{"compound": "Ir2AuSi2", "space_group": "I4/mmm", "system": "antimony substituting for silicon, 1 in 18", "method": "HISS", "density of states N(E) averaged over approximately EF ± 0.4 eV [states/eV per atom]": 0.139}
{"compound": "Cu3AsS4", "space_group": "Pmn21", "system": "Te substituting for Cu (site 2 of 2), 1 in 12", "method": "DFT-PBEsol", "density of states N(E) averaged over approximately EF ± 0.4 eV [states/eV per atom]": 0.316}
{"compound": "HfRh2Zn", "space_group": "Fm-3m", "system": "gold substituting for rhodium, 1 in 16", "method": "HSEsol", "density of states N(E) averaged over approximately EF ± 0.4 eV [states/eV per atom]": 0.275}
{"compound": "Zr2PtAu3", "space_group": "P4mm", "system": "hafnium substituting for zirconium (next to 6 Au and 4 Pt), 1 in 8", "method": "optB88-vdW", "density of states N(E) averaged over approximately EF ± 0.4 eV [states/eV per atom]": 0.425}
{"compound": "Ba4CaAl5Sn", "space_group": "P-6m2", "method": "DFT (LDA)", "density of states N(E) averaged over approximately EF ± 0.4 eV [states/eV per atom]": 0.423}
{"compound": "hexagonal tungsten carbide", "space_group": "P-6m2", "system": "gold substituting for tungsten, 1 in 18", "method": "vdW-DF-cx", "density of states N(E) averaged over approximately EF ± 0.4 eV [states/eV per atom]": 0.224}
{"compound": "Nb2AlC MAX phase", "space_group": "P63/mmc", "system": "tin substituting for aluminum, 25% Sn", "method": "AM05+SOC", "density of states N(E) averaged over approximately EF ± 0.4 eV [states/eV per atom]": 0.424}
{"compound": "LaScNi4", "space_group": "F-43m", "method": "mBEEF", "density of states N(E) averaged over approximately EF ± 0.4 eV [states/eV per atom]": 0.647}
{"compound": "ordered W0.75Mo0.25", "space_group": "Fm-3m", "method": "r²SCAN+SOC", "remark": "doubtful", "density of states N(E) averaged over approximately EF ± 0.4 eV [states/eV per atom]": 0.498}
{"compound": "Zr3Ti4NiSi8", "space_group": "Pm", "system": "neutral native nickel interstitial, 32-atom cell", "method": "hybrid DFT (HSE06)", "remark": "doubtful: the average over energy may be far from the value at the Fermi level itself, and can even change the other way", "density of states N(E) averaged over approximately EF ± 0.4 eV [states/eV per atom]": 0.319}
{"compound": "TaRu3Si2", "space_group": "P4/mmm", "system": "neutral tantalum antisite on the ruthenium site (14-fold site), 24-atom cell", "method": "HISS", "density of states N(E) averaged over approximately EF ± 0.4 eV [states/eV per atom]": 0.445}
{"compound": "Co2Al5", "space_group": "P63/mmc", "system": "titanium substituting for aluminum (next to 6 Al and 6 Co), 1 in 20", "method": "DFT (r2SCAN)", "density of states N(E) averaged over approximately EF ± 0.4 eV [states/eV per atom]": 0.280}
{"compound": "Ti3Pd5", "space_group": "Ibam", "system": "neutral C interstitial, 32-atom cell", "method": "DFT-PBEsol", "remark": "doubtful: it relaxed to a cell whose proportions differ from the given one's by over 8%", "density of states N(E) averaged over approximately EF ± 0.4 eV [states/eV per atom]": 0.742}
{"compound": "IrPd3", "space_group": "I4/mmm", "system": "neutral palladium antisite on the iridium site, 32-atom cell", "method": "DFT (r2SCAN)", "density of states N(E) averaged over approximately EF ± 0.4 eV [states/eV per atom]": 1.386}
{"compound": "ordered WVS3.5Se0.5", "space_group": "Cm", "system": "neutral tungsten monovacancy (next to 5 S and 1 Se), 24-atom cell", "method": "r²SCAN+D3(BJ)", "density of states N(E) averaged over approximately EF ± 0.4 eV [states/eV per atom]": 0.292, "spin polarization near EF [%]": -31.10, "net magnetic moment of the simulation cell (spin only) [μB]": 3.888, "largest on-site spin moment [μB]": 0.961}
{"compound": "Ca3Cu2O5", "space_group": "Immm", "system": "F substituting for O (site 3 of 3), 10% F", "method": "SOGGA11", "remark": "doubtful: the average over energy may be far from the value at the Fermi level itself, and can even change the other way", "density of states N(E) averaged over approximately EF ± 0.4 eV [states/eV per atom]": 0.187}